Relaxed structures from a DFT study of these cases:
- P on Si's site with added H near the interface of HfO2/SiO2 on Si0.75Ge0.25(001) strained to Si
- P on Si's site near the interface of HfO2/SiO2 on Si0.75Ge0.25(001) strained to Si

They can include metastable forms and reference structures, such as a clean host or a free molecule. Learned potentials proposed many of the starting structures, and made any amorphous part.

A periodic cell (Ge22H5Hf33O130PSi99, charge +1, net moment 1 μB), relaxed in r2SCAN:
290
Lattice="10.8885 0 0 0 10.8885 0 1.0626 -0.3853 38.1647" pbc="T T T"
O 2.852 2.744 0.095
O 8.322 8.115 0.149
Si 4.056 3.845 0.227
Si 9.484 9.253 0.209
Si 1.599 1.732 0.325
Si 2.006 7.038 0.292
Si 4.082 9.367 0.281
Si 7.212 6.961 0.408
Si 7.512 1.785 0.484
Si 9.152 3.552 0.487
Ge 2.833 0.034 1.537
Si 0.255 8.117 1.502
Si 8.522 0.034 1.639
Si 5.688 2.754 1.61
Si 3.078 5.487 1.641
Ge 5.596 8.159 1.637
Ge 8.31 5.366 1.737
Ge 0.073 2.732 1.768
Si 4.307 1.347 2.93
Ge 1.567 4.187 2.995
Si 9.82 6.764 2.96
Si 1.533 9.497 2.971
Ge 7.03 9.591 2.97
Si 6.926 4.066 3.139
Si 4.345 6.781 3.115
Si 9.776 1.27 3.179
Ge 2.945 2.706 4.345
Ge 8.413 8.133 4.343
Si 5.622 0.015 4.373
Si 8.357 2.688 4.432
Si 0.212 5.481 4.434
Si 2.923 8.174 4.373
Si 5.662 5.446 4.519
Si 0.27 10.817 4.47
Si 1.61 1.339 5.797
Si 6.985 1.338 5.753
Si 4.265 4.07 5.778
Si 9.75 4.069 5.783
Si 1.576 6.825 5.756
Si 7.059 6.804 5.825
Si 4.301 9.519 5.772
Si 9.751 9.489 5.771
Ge 8.365 -0.03 7.133
Ge 5.617 2.686 7.141
Si 2.981 0.011 7.168
Si 0.234 2.701 7.151
Ge 2.913 5.443 7.155
Si 8.427 5.447 7.176
Ge 11.077 8.118 7.169
Si 5.674 8.164 7.169
Si 9.765 1.33 8.504
Ge 7.008 4.086 8.528
Si 4.333 6.771 8.532
Ge 1.584 9.53 8.54
Si 4.312 1.334 8.592
Si 1.556 4.072 8.555
Si 9.744 6.77 8.61
Si 7.026 9.504 8.569
Si 5.711 -0.004 9.944
Si 11.046 -0.038 9.904
Ge 8.383 2.659 9.91
Si 2.965 2.758 9.903
Si 5.647 5.431 9.94
Ge 2.979 8.124 9.936
Si 11.115 5.417 9.965
Si 8.381 8.154 9.955
Si 1.544 1.373 11.119
Si 9.688 4.08 11.268
Si 1.593 6.772 11.343
Si 6.989 6.796 11.289
Si 4.375 9.516 11.273
Si 7.065 1.302 11.383
Si 4.333 4.076 11.361
Si 9.722 9.509 11.369
Ge 2.918 0.029 12.461
Ge 11.024 2.617 12.514
Si 5.734 2.705 12.719
Si 3.019 5.489 12.723
Ge 8.335 5.451 12.695
Si 11.113 8.132 12.696
Ge 5.699 8.17 12.749
Si 8.367 -0.064 12.82
Si 4.57 1.002 13.809
Ge 1.469 4.104 13.818
Si 1.675 9.529 13.892
Si 9.797 1.293 14.083
Si 9.742 6.807 14.092
Si 7.022 4.058 14.19
Si 4.264 6.897 14.212
Ge 7.055 9.473 14.365
H 3.851 2.252 14.738
Si 0.603 0.154 15.283
Si 2.477 2.679 15.298
Si 10.903 5.203 15.262
Si 8.752 2.921 15.384
P 5.858 5.723 15.419
Si 3.283 8.75 15.415
Si 5.101 10.353 15.446
Si 8.26 7.796 15.615
O 1.715 1.308 15.671
O 9.843 4.066 15.85
O 7.027 6.67 15.887
H 0.834 5.787 16.344
O 2.9 3.441 16.637
O 8.225 2.142 16.715
O 11.215 10.279 16.707
H 5.346 0.032 16.804
O 5.123 5.397 16.782
O 2.469 8.642 16.862
O 8.838 8.04 17.127
Si 1.269 9.385 17.706
O 6.487 3.57 17.931
Si 7.857 2.721 18.188
Si 2.553 3.438 18.215
O 10.013 5.929 18.16
Si 5.345 4.655 18.256
O 1.041 4.022 18.354
Si 9.752 7.513 18.383
O 11.175 8.287 18.372
O 9.201 3.496 18.689
O 2.686 1.947 18.785
O 3.853 4.269 18.77
O 1.963 10.3 18.84
Si 10.46 4.536 18.88
O 7.367 1.565 19.172
O 5.995 5.585 19.396
Si 2.062 0.781 19.716
O 8.967 7.759 19.797
O 11.446 1.294 20.061
O 6.633 10.1 20.147
Si 7.502 0.569 20.435
O 10.669 4.823 20.434
O 9.108 0.298 20.552
Si 6.374 5.224 20.952
O 2.926 0.578 21.052
Si 10.361 1.055 21.216
O 7.801 4.543 21.23
Si 9.164 8.015 21.399
O 5.245 4.203 21.548
Hf 5.963 8.84 21.498
O 6.364 6.699 21.636
O 10.344 8.973 21.732
O 7.075 1.211 21.84
O 3.21 5.778 21.813
O 10.002 2.44 22.05
Hf 9.666 4.476 22.04
O 4.112 8.249 22.01
O 9.28 6.605 22.247
O 7.83 8.608 22.225
O 2.846 3.151 22.316
Si 3.862 4.392 22.342
O 1.517 7.718 22.308
O 10.991 0.293 22.5
Si 2.982 7.208 22.523
O 5.337 10.318 22.754
Hf 3.146 1.048 22.972
O 11.267 4.828 23.316
Hf 0.662 9.25 23.289
Hf 7.553 6.675 23.505
O 2.551 9.971 23.456
Hf 6.558 0.863 23.73
O 4.892 1.988 23.766
O 1.567 1.827 23.88
O 3.815 4.63 23.995
O 6.445 5.037 23.959
Hf 10.412 1.551 24.13
O 8.833 4.886 24.112
O 8.388 2.009 24.172
O 3.321 7.234 24.197
O 5.847 7.646 24.181
Hf 1.827 3.842 24.337
Hf 4.4 9.22 24.305
O 11.438 7.841 24.822
Hf 10.408 6.048 24.905
O 10.613 10.614 24.898
O 8.708 7.469 24.955
Hf 5.014 5.941 25.136
O 6.2 10.155 25.063
O 3.698 0.349 25.216
Hf 7.472 3.627 25.173
O 10.983 3.084 25.42
O 1.36 5.492 25.629
O 6.565 1.681 25.725
Hf 4.526 2.21 25.909
O 2.699 3.021 26.053
O 5.562 4.027 26.068
Hf 2.133 7.327 26.174
O 3.695 8.782 26.2
O 6.681 6.275 26.469
O 3.738 6.034 26.661
O 8.581 9.777 26.692
O 9.769 6.001 26.774
Hf 6.791 -0.248 26.937
O 1.437 0.783 27.006
Hf 8.276 7.594 26.955
O 1.256 9.124 27.033
Hf 10.498 10.428 26.957
O 7.973 3.763 27.062
Hf 2.994 10.478 27.079
O 9.906 1.461 27.192
Hf 0.917 2.721 27.322
O 4.676 0.875 27.517
O 6.481 8.804 27.721
Hf 6.488 4.918 28.046
O 1.925 6.907 28.232
O 9.948 7.945 28.192
O 7.253 1.131 28.359
O 10.37 3.918 28.362
Hf 8.856 2.5 28.54
O 2.227 3.788 28.476
O 4.892 3.645 28.579
Hf 3.352 5.474 28.648
O 7.996 6.176 28.706
Hf 9.929 5.856 28.921
O 5.202 6.377 29.002
O 2.745 9.725 29.032
O 10.6 10.337 29.035
Hf 11.697 8.512 29.144
Hf 5.585 1.88 29.368
O 0.907 1.868 29.504
O 7.279 3.474 29.562
Hf 5.751 8.315 29.555
O 5.397 10.469 29.813
O 3.717 1.501 30.055
O 11.051 6.932 30.277
O 9.26 1.883 30.432
Hf 2.342 2.963 30.359
O 2.898 5.103 30.536
O 7.365 8.186 30.534
Hf 10.883 0.49 30.747
Hf 3.598 10.355 30.681
O 9.517 4.667 30.897
O 4.385 8.459 31.047
O 0.891 9.358 31.05
O 5.834 2.504 31.396
Hf 7.911 3.24 31.556
O 1.931 0.852 31.758
O 1.038 3.686 31.805
Si 10.558 4.499 32.113
Si 7.692 8.397 32.103
O 3.483 3.372 32.232
O 7.057 4.925 32.234
Hf 11.144 7.862 32.306
O 9.862 0.091 32.434
O 2.375 7.205 32.419
O 9.153 7.839 32.374
O 7.441 9.948 32.461
Hf 2.496 5.177 32.614
Si 4.815 2.593 32.672
O 7.785 1.701 32.789
O 11.215 5.807 32.784
O 6.48 7.587 32.922
O 3.194 9.829 32.855
O 4.247 1.107 33.038
Si 8.387 0.24 33.075
Si 2.732 0.468 33.145
O 4.706 5.935 33.098
Hf 4.035 7.942 33.122
O 9.74 3.574 33.21
Si 6.355 5.932 33.249
O 5.426 3.308 34.007
O 11.186 8.707 34.1
O 1.911 0.77 34.465
O 2.42 5.171 34.577
O 8.246 0.047 34.698
O 7.167 5.828 34.664
Si 9.963 3.418 34.871
O 3.398 7.586 34.98
O 11.491 2.871 35.214
O 8.774 2.489 35.418
O 9.623 4.897 35.417
O 9.245 7.453 35.409
O 3.474 2.53 35.49
Si 5.101 2.781 35.531
Si 10.746 8.117 35.527
Si 1.941 1.951 35.584
Si 8.475 6.042 35.614
Si 2.423 6.42 35.599
Si 7.792 1.22 35.709
O 6.179 1.548 35.669
O 11.806 6.952 35.893
O 5.44 3.771 36.789
O 10.809 9.189 36.781
O 1.849 1.257 37.049
O 2.838 5.838 37.067
O 7.867 5.958 37.121
O 8.117 0.748 37.213
H 5.804 9.555 37.244
H 10.72 3.614 37.34
O 4.032 7.883 37.974

A periodic cell (Ge22H5Hf33O130PSi99), relaxed in r2SCAN:
290
Lattice="10.8885 0 0 0 10.8885 0 1.0626 -0.3853 38.1647" pbc="T T T"
O 2.863 2.756 0.079
O 8.334 8.126 0.13
Si 4.066 3.857 0.228
Si 9.495 9.266 0.207
Si 1.613 1.742 0.331
Si 2.019 7.054 0.297
Si 4.095 9.381 0.287
Si 7.225 6.974 0.409
Si 7.521 1.796 0.492
Si 9.165 3.564 0.491
Ge 2.851 0.05 1.545
Si 0.268 8.135 1.504
Si 8.534 0.045 1.641
Si 5.699 2.771 1.615
Si 3.089 5.5 1.642
Ge 5.611 8.173 1.641
Ge 8.328 5.383 1.738
Ge 0.089 2.747 1.771
Si 4.321 1.366 2.944
Ge 1.584 4.201 3.004
Si 9.837 6.781 2.965
Si 1.546 9.515 2.976
Ge 7.046 9.604 2.979
Si 6.942 4.085 3.141
Si 4.357 6.796 3.116
Si 9.789 1.285 3.181
Si 5.642 0.034 4.382
Ge 2.96 2.727 4.365
Si 8.372 2.707 4.435
Si 0.231 5.499 4.441
Ge 8.433 8.148 4.353
Si 2.939 8.193 4.377
Si 5.675 5.464 4.521
Si 0.285 10.836 4.475
Si 1.617 1.358 5.811
Si 7.005 1.36 5.764
Si 4.29 4.091 5.796
Si 9.766 4.087 5.788
Si 1.598 6.843 5.763
Si 7.071 6.82 5.828
Si 4.315 9.539 5.779
Si 9.769 9.51 5.78
Ge 8.392 -0.001 7.145
Si 2.997 0.035 7.176
Si 0.245 2.725 7.17
Ge 5.638 2.698 7.163
Ge 2.944 5.475 7.17
Si 8.429 5.453 7.177
Ge 0.208 8.136 7.174
Si 5.7 8.194 7.174
Si 9.776 1.359 8.54
Si 4.377 6.801 8.547
Ge 1.6 9.553 8.544
Si 4.318 1.355 8.614
Si 1.587 4.093 8.558
Ge 7.038 4.085 8.56
Si 9.737 6.791 8.594
Si 7.037 9.552 8.579
Si 11.081 -0.007 9.926
Si 2.995 2.796 9.933
Si 11.104 5.427 9.928
Ge 3.018 8.164 9.933
Si 8.392 8.195 9.943
Si 5.726 0.034 9.982
Ge 8.376 2.645 9.982
Si 5.675 5.437 9.961
Si 1.601 1.384 11.154
Si 9.73 4.079 11.278
Si 1.594 6.792 11.258
Si 7.037 6.817 11.276
Si 4.397 9.54 11.308
Si 4.404 4.064 11.41
Si 9.726 9.546 11.368
Si 7.003 1.351 11.498
Ge 3.046 0.139 12.542
Ge 11.063 2.621 12.555
Si 2.953 5.477 12.629
Si 11.211 8.207 12.623
Ge 8.461 5.533 12.666
Ge 5.694 8.123 12.753
Si 8.328 -0.097 12.862
Si 5.853 2.876 12.945
Ge 1.625 3.992 13.879
Si 1.677 9.636 13.858
Si 9.96 6.848 14.022
Si 4.417 1.335 14.108
Si 9.712 1.351 14.083
Si 4.115 6.915 14.121
Ge 7.048 9.325 14.409
Si 7.231 4.672 14.536
H 4.263 4.222 15.131
Si 2.683 2.41 15.248
Si 0.504 0.178 15.288
Si 11.057 5.179 15.251
P 5.162 5.274 15.323
Si 8.756 3.066 15.396
Si 3.234 8.788 15.388
Si 5.108 10.357 15.428
O 7.565 6.092 15.578
Si 8.347 7.536 15.551
O 1.584 1.317 15.757
O 9.995 4.059 15.881
H 0.942 5.813 16.344
O 3.044 3.224 16.618
O 8.205 2.218 16.692
O 11.124 10.234 16.684
H 5.339 -0.131 16.848
O 2.42 8.655 16.838
O 5.056 5.598 16.895
O 8.79 7.9 17.103
Si 1.202 9.367 17.674
O 6.454 3.636 17.925
Si 7.817 2.762 18.164
Si 2.583 3.34 18.159
O 10.072 5.874 18.17
O 1.06 3.919 18.277
Si 5.291 4.704 18.262
Si 9.733 7.444 18.35
O 11.13 8.259 18.356
O 9.184 3.477 18.707
O 2.709 1.885 18.824
O 3.818 4.233 18.771
Si 10.499 4.459 18.835
O 1.881 10.268 18.838
O 7.319 1.597 19.149
O 5.931 5.598 19.441
Si 2.028 0.736 19.716
O 8.951 7.696 19.781
O 11.428 1.294 20.074
O 6.615 10.113 20.136
Si 7.468 0.597 20.405
O 10.723 4.722 20.404
O 9.072 0.317 20.538
Si 6.359 5.208 20.964
O 2.875 0.514 21.069
Si 10.333 1.05 21.211
O 7.801 4.55 21.231
Si 9.165 7.987 21.367
Hf 5.968 8.826 21.466
O 5.254 4.169 21.578
O 6.349 6.678 21.665
O 10.346 8.948 21.697
O 7.042 1.227 21.821
O 3.222 5.758 21.816
Hf 9.685 4.47 21.995
O 4.122 8.235 22.042
O 9.984 2.427 22.067
O 9.293 6.589 22.244
O 7.83 8.585 22.196
O 2.837 3.131 22.321
Si 3.862 4.365 22.346
O 1.521 7.697 22.3
O 10.946 0.27 22.497
Si 2.985 7.186 22.524
O 5.353 10.289 22.739
Hf 3.124 1.024 22.965
O 11.264 4.815 23.306
Hf 0.65 9.229 23.267
Hf 7.551 6.645 23.491
O 2.537 9.947 23.462
Hf 6.549 0.852 23.708
O 4.88 1.966 23.756
O 1.548 1.806 23.871
O 3.809 4.604 24.002
O 6.442 5.013 23.968
Hf 10.395 1.533 24.123
O 8.829 4.866 24.11
O 8.374 1.984 24.172
O 3.316 7.206 24.199
O 5.851 7.618 24.202
Hf 1.815 3.821 24.327
Hf 4.405 9.189 24.284
O 11.431 7.825 24.807
Hf 10.401 6.031 24.892
O 8.7 7.454 24.947
O 10.606 10.595 24.896
Hf 5.011 5.921 25.139
O 6.19 10.143 25.053
O 3.686 0.336 25.207
Hf 7.472 3.61 25.17
O 10.975 3.069 25.415
O 1.353 5.476 25.621
O 6.554 1.667 25.716
Hf 4.518 2.195 25.89
O 2.689 3.002 26.047
O 5.558 4.01 26.079
Hf 2.126 7.312 26.161
O 3.689 8.767 26.185
O 6.677 6.26 26.478
O 3.731 6.02 26.661
O 8.573 9.764 26.684
O 9.764 5.991 26.767
Hf 6.785 -0.255 26.921
Hf 8.271 7.581 26.944
Hf 10.493 10.412 26.948
O 1.43 0.768 27.005
O 1.252 9.11 27.023
O 7.97 3.75 27.062
Hf 2.991 10.464 27.061
O 9.9 1.446 27.188
Hf 0.914 2.708 27.313
O 4.668 0.869 27.509
O 6.47 8.8 27.714
Hf 6.486 4.906 28.05
O 1.917 6.895 28.224
O 9.946 7.939 28.18
O 7.245 1.122 28.351
O 10.366 3.906 28.356
Hf 8.853 2.487 28.534
O 2.222 3.781 28.471
O 4.886 3.646 28.598
Hf 3.35 5.467 28.646
O 7.997 6.164 28.706
Hf 9.931 5.847 28.91
O 5.199 6.373 29.002
O 2.747 9.711 29.02
O 10.598 10.327 29.032
Hf 11.697 8.503 29.134
Hf 5.58 1.868 29.365
O 0.907 1.86 29.503
Hf 5.747 8.313 29.549
O 7.28 3.463 29.561
O 5.39 10.468 29.814
O 3.711 1.494 30.052
O 11.047 6.927 30.269
O 9.26 1.871 30.427
Hf 2.342 2.959 30.355
O 2.888 5.1 30.533
O 7.364 8.191 30.527
Hf 10.883 0.481 30.742
Hf 3.585 10.347 30.674
O 9.522 4.655 30.893
O 4.381 8.454 31.041
O 0.903 9.35 31.042
O 5.836 2.492 31.394
Hf 7.913 3.233 31.553
O 1.931 0.844 31.758
O 1.041 3.676 31.807
Si 10.561 4.491 32.111
Si 7.695 8.394 32.095
O 3.489 3.369 32.225
O 7.06 4.919 32.229
Hf 11.15 7.857 32.301
O 9.866 0.084 32.432
O 2.378 7.199 32.416
O 9.157 7.835 32.36
O 7.446 9.943 32.465
Hf 2.499 5.171 32.616
Si 4.818 2.589 32.671
O 7.791 1.695 32.785
O 11.219 5.801 32.777
O 6.484 7.581 32.912
O 3.197 9.825 32.853
O 4.248 1.104 33.037
Si 8.393 0.235 33.078
Si 2.735 0.463 33.145
O 4.711 5.931 33.096
Hf 4.039 7.938 33.118
O 9.743 3.572 33.21
Si 6.361 5.927 33.247
O 5.432 3.306 34.002
O 11.188 8.707 34.091
O 1.915 0.768 34.466
O 2.427 5.175 34.576
O 8.252 0.049 34.7
O 7.175 5.828 34.658
Si 9.969 3.419 34.873
O 3.402 7.59 34.972
O 11.498 2.871 35.208
O 8.779 2.49 35.412
O 9.629 4.899 35.412
O 9.251 7.456 35.396
O 3.48 2.532 35.479
Si 5.108 2.784 35.532
Si 10.75 8.122 35.523
Si 1.949 1.95 35.587
Si 8.481 6.046 35.615
Si 2.429 6.425 35.601
Si 7.798 1.222 35.715
O 6.185 1.549 35.664
O 11.81 6.954 35.879
O 5.449 3.778 36.781
O 10.819 9.196 36.771
O 1.861 1.26 37.05
O 2.846 5.854 37.068
O 7.875 5.968 37.119
O 8.126 0.757 37.217
H 5.814 9.568 37.246
H 10.724 3.615 37.337
O 4.047 7.896 37.969

A periodic cell (Ge22H5Hf33O130PSi99), relaxed in r2SCAN:
290
Lattice="10.8885 0 0 0 10.8885 0 1.0626 -0.3853 38.1647" pbc="T T T"
O 2.848 2.75 0.08
O 8.318 8.119 0.132
Si 4.051 3.85 0.229
Si 9.479 9.258 0.208
Si 1.597 1.736 0.329
Si 2.002 7.046 0.296
Si 4.075 9.373 0.282
Si 7.208 6.967 0.408
Si 7.506 1.79 0.489
Si 9.146 3.558 0.488
Ge 2.831 0.041 1.54
Si 0.249 8.125 1.503
Si 8.517 0.038 1.639
Si 5.681 2.76 1.611
Si 3.072 5.493 1.641
Ge 5.592 8.166 1.635
Ge 8.306 5.374 1.737
Ge 0.07 2.74 1.766
Si 4.3 1.357 2.937
Ge 1.561 4.196 2.998
Si 9.813 6.773 2.963
Si 1.527 9.506 2.973
Ge 7.024 9.598 2.973
Si 6.921 4.074 3.139
Si 4.34 6.789 3.114
Si 9.772 1.279 3.178
Ge 8.407 8.142 4.348
Si 5.618 0.024 4.376
Ge 2.938 2.718 4.352
Si 8.351 2.697 4.433
Si 0.206 5.491 4.437
Si 2.917 8.182 4.374
Si 5.654 5.454 4.518
Si 0.266 10.828 4.472
Si 6.982 1.347 5.757
Si 1.6 1.354 5.803
Si 4.261 4.08 5.785
Si 9.741 4.079 5.785
Si 1.571 6.834 5.759
Si 7.047 6.812 5.825
Si 4.293 9.529 5.773
Si 9.747 9.501 5.772
Ge 8.365 -0.019 7.138
Ge 5.614 2.693 7.146
Si 2.976 0.028 7.167
Si 0.221 2.716 7.161
Ge 2.907 5.454 7.162
Si 8.414 5.455 7.176
Ge 11.073 8.131 7.17
Si 5.665 8.173 7.171
Si 9.752 1.348 8.521
Ge 6.999 4.097 8.538
Si 4.321 6.787 8.54
Ge 1.574 9.555 8.535
Si 4.305 1.345 8.599
Si 1.548 4.085 8.563
Si 9.73 6.783 8.603
Si 7.021 9.513 8.567
Si 5.712 0.001 9.946
Si 11.048 -0.016 9.915
Ge 8.367 2.673 9.932
Si 2.955 2.767 9.912
Si 5.628 5.435 9.948
Ge 2.961 8.15 9.932
Si 11.099 5.439 9.961
Si 8.371 8.164 9.957
Si 1.565 1.366 11.148
Si 9.697 4.086 11.274
Si 1.569 6.809 11.332
Si 6.986 6.796 11.287
Si 4.374 9.516 11.267
Si 7.038 1.322 11.402
Si 4.314 4.083 11.375
Si 9.71 9.527 11.367
Ge 2.981 0.05 12.496
Ge 11.053 2.65 12.533
Ge 8.331 5.447 12.702
Si 2.958 5.503 12.7
Ge 5.681 8.153 12.749
Si 11.104 8.173 12.71
Si 8.371 -0.04 12.828
Si 5.666 2.678 12.764
Ge 1.537 4.064 13.868
Si 1.672 9.582 13.901
Si 4.318 1.256 14.047
Si 9.817 1.319 14.083
Si 9.737 6.815 14.088
Si 6.982 4.048 14.166
Si 4.222 6.867 14.186
Ge 7.028 9.485 14.346
H 4.142 3.871 14.734
Si 2.925 2.726 15.16
Si 10.925 5.192 15.242
Si 0.711 0.312 15.3
Si 8.74 2.947 15.358
P 5.785 5.662 15.397
Si 3.276 8.746 15.398
Si 5.07 10.382 15.409
O 1.755 1.498 15.613
Si 8.195 7.765 15.596
O 9.815 4.101 15.841
O 6.97 6.646 15.84
H 0.811 5.811 16.339
O 8.208 2.163 16.692
O 3.067 3.324 16.672
O 11.301 10.4 16.717
H 5.327 -0.059 16.808
O 5.112 5.415 16.814
O 2.47 8.648 16.857
O 8.788 7.997 17.114
Si 1.281 9.419 17.685
O 6.463 3.555 17.96
Si 7.852 2.729 18.166
Si 2.583 3.385 18.179
O 10.054 5.933 18.173
O 1.057 3.977 18.293
Si 5.31 4.642 18.258
Si 9.747 7.513 18.347
O 11.137 8.338 18.315
O 9.198 3.505 18.672
O 2.701 1.929 18.848
O 3.832 4.265 18.818
Si 10.492 4.51 18.833
O 1.98 10.26 18.882
O 7.403 1.556 19.159
O 5.982 5.568 19.405
Si 2.064 0.753 19.732
O 8.978 7.754 19.784
O 11.44 1.26 20.072
O 6.631 10.102 20.148
Si 7.5 0.573 20.428
O 10.702 4.762 20.405
O 9.096 0.276 20.591
Si 6.372 5.205 20.945
O 2.909 0.548 21.088
Si 10.361 1.035 21.225
O 7.808 4.543 21.243
Si 9.175 8.002 21.379
Hf 5.973 8.823 21.477
O 5.258 4.181 21.569
O 6.358 6.68 21.642
O 10.351 8.958 21.736
O 7.056 1.224 21.829
O 3.224 5.766 21.822
Hf 9.69 4.467 22.003
O 4.125 8.241 22.047
O 10.007 2.423 22.064
O 9.296 6.591 22.234
O 7.835 8.585 22.209
O 2.844 3.141 22.334
Si 3.871 4.375 22.346
O 1.526 7.703 22.315
O 10.993 0.278 22.514
Si 2.99 7.192 22.532
O 5.361 10.294 22.749
Hf 3.139 1.035 22.983
O 11.273 4.819 23.311
Hf 0.666 9.237 23.289
Hf 7.561 6.646 23.483
O 2.555 9.953 23.477
Hf 6.559 0.854 23.716
O 4.895 1.976 23.766
O 1.563 1.817 23.893
O 3.823 4.614 24.004
O 6.451 5.018 23.97
Hf 10.411 1.542 24.129
O 8.84 4.87 24.109
O 8.387 1.991 24.174
O 3.325 7.213 24.208
O 5.86 7.621 24.192
Hf 1.83 3.832 24.332
Hf 4.416 9.195 24.291
O 11.438 7.829 24.824
Hf 10.41 6.033 24.897
O 8.706 7.451 24.945
O 10.613 10.603 24.904
Hf 5.022 5.928 25.14
O 6.202 10.145 25.061
O 3.701 0.345 25.22
Hf 7.483 3.615 25.171
O 10.982 3.08 25.422
O 1.363 5.483 25.629
O 6.568 1.67 25.724
Hf 4.531 2.203 25.903
O 2.702 3.012 26.056
O 5.571 4.017 26.081
Hf 2.137 7.317 26.169
O 3.7 8.773 26.194
O 6.683 6.269 26.481
O 3.742 6.023 26.665
O 8.584 9.765 26.688
O 9.769 5.992 26.77
Hf 6.797 -0.252 26.927
Hf 8.279 7.583 26.943
O 1.439 0.774 27.009
O 1.262 9.117 27.031
Hf 10.502 10.416 26.954
O 7.979 3.754 27.064
Hf 3.001 10.47 27.069
O 9.908 1.451 27.192
Hf 0.921 2.713 27.315
O 4.679 0.872 27.518
O 6.479 8.803 27.719
Hf 6.492 4.909 28.048
O 1.928 6.9 28.231
O 9.955 7.94 28.183
O 7.255 1.124 28.359
O 10.374 3.91 28.362
Hf 8.86 2.492 28.538
O 2.227 3.783 28.477
O 4.893 3.644 28.592
Hf 3.357 5.467 28.648
O 8.003 6.167 28.707
Hf 9.935 5.85 28.913
O 5.206 6.373 29.006
O 2.752 9.716 29.028
O 10.602 10.329 29.037
Hf 0.815 8.506 29.14
Hf 5.587 1.871 29.367
O 0.909 1.861 29.506
O 7.282 3.465 29.563
Hf 5.751 8.313 29.55
O 5.398 10.47 29.82
O 3.716 1.497 30.055
O 11.052 6.928 30.274
O 9.264 1.876 30.432
Hf 2.344 2.959 30.358
O 2.897 5.1 30.537
O 7.367 8.187 30.529
Hf 10.885 0.484 30.746
Hf 3.595 10.351 30.68
O 9.521 4.66 30.895
O 4.385 8.455 31.045
O 0.901 9.352 31.048
O 5.836 2.498 31.396
Hf 7.914 3.235 31.554
O 1.933 0.846 31.759
O 1.04 3.68 31.806
Si 10.56 4.494 32.112
Si 7.694 8.393 32.097
O 3.485 3.368 32.23
O 7.059 4.921 32.229
Hf 11.148 7.859 32.303
O 9.865 0.085 32.434
O 2.376 7.201 32.417
O 9.155 7.834 32.365
O 7.445 9.943 32.461
Hf 2.497 5.173 32.615
Si 4.817 2.59 32.673
O 7.788 1.695 32.785
O 11.217 5.802 32.781
O 6.483 7.582 32.916
O 3.198 9.825 32.856
O 4.249 1.104 33.038
Si 8.39 0.235 33.076
Si 2.735 0.464 33.146
O 4.708 5.931 33.095
Hf 4.037 7.938 33.12
O 9.74 3.572 33.209
Si 6.358 5.927 33.246
O 5.428 3.308 34.005
O 11.183 8.708 34.094
O 1.911 0.767 34.464
O 2.424 5.172 34.575
O 8.245 0.046 34.698
O 7.169 5.825 34.659
Si 9.963 3.417 34.872
O 3.399 7.586 34.975
O 11.492 2.87 35.207
O 8.773 2.487 35.411
O 9.623 4.897 35.412
O 9.244 7.453 35.398
O 3.474 2.53 35.48
Si 5.101 2.782 35.532
Si 10.744 8.119 35.524
Si 1.942 1.949 35.585
Si 8.474 6.043 35.614
Si 2.423 6.421 35.6
Si 7.791 1.22 35.711
O 6.178 1.547 35.663
O 11.804 6.951 35.879
O 5.439 3.774 36.785
O 10.809 9.191 36.775
O 1.849 1.257 37.047
O 2.834 5.844 37.067
O 7.865 5.962 37.117
O 8.116 0.751 37.213
H 5.794 9.56 37.241
H 10.706 3.612 37.335
O 4.025 7.89 37.968
